{"compound": "ferroelectric orthorhombic hafnium(IV) oxide", "system": "(Ta_Hf + H_i) complex, charge -1, spin 1/2, about C1 symmetry, nucleus: O with 3 Hf at 2.05 to 2.14 Å and 1 Ta at 2.73 Å, 2.73 Å from the atom with the most spin", "method": "hybrid DFT (HSE06)", "remark": "the electron may be partly the host's own", "¹⁷O principal hyperfine coupling constant (smallest in magnitude) [MHz]": -8.90, "¹⁷O HFC principal value Aii (second largest in magnitude) [MHz]": -8.94, "¹⁷O HFC principal value Aii (greatest in magnitude) [MHz]": -11.7, "A_iso^core(¹⁷O) [MHz]": 0.28}
{"compound": "argutite (germanium(IV) oxide)", "system": "Hg_Ge, charge -1, spin 1/2, about D2h symmetry, nucleus: O with 3 Ge at 1.87 to 1.90 Å, 4.46 Å from the atom with the most spin, mean of 8 alike", "method": "hybrid DFT (HSE06)", "¹⁷O principal hyperfine coupling constant (smallest in magnitude) [MHz]": -0.39, "¹⁷O HFC principal value Aii (second largest in magnitude) [MHz]": -0.49, "¹⁷O HFC principal value Aii (greatest in magnitude) [MHz]": -4.90, "A_iso^core(¹⁷O) [MHz]": 1.08}
{"compound": "β-Ga2O3", "space_group": "C2/m", "system": "Ti on Ga's site, charge 0, spin 1/2, on the Ga site with 6 O at a mean 2.00 Å, about Cs symmetry, nucleus: O with 2 Ga at 1.84 Å and 1 Ti at 1.96 Å, 1.96 Å from the atom with the most spin", "method": "hybrid DFT (HSE06)", "¹⁷O principal hyperfine coupling constant (smallest in magnitude) [MHz]": 2.79, "¹⁷O HFC principal value Aii (second largest in magnitude) [MHz]": 3.89, "¹⁷O HFC principal value Aii (greatest in magnitude) [MHz]": 5.16, "A_iso^core(¹⁷O) [MHz]": -1.49}
{"compound": "rock salt magnesium monoxide", "system": "Zr_Mg, charge +1, spin 1/2, about D4h symmetry, nucleus: O with 6 Mg at 2.07 to 2.11 Å, 4.71 Å from the atom with the most spin, mean of 8 alike", "method": "hybrid DFT (HSE06)", "¹⁷O principal hyperfine coupling constant (smallest in magnitude) [MHz]": -0.84, "¹⁷O HFC principal value Aii (second largest in magnitude) [MHz]": -0.87, "¹⁷O HFC principal value Aii (greatest in magnitude) [MHz]": -1.48, "A_iso^core(¹⁷O) [MHz]": 0.07}